DFT results

intermetallic Fe2Pd2Au (C2/m) by r²SCAN => field gradient's asymmetry (Pd) 0.13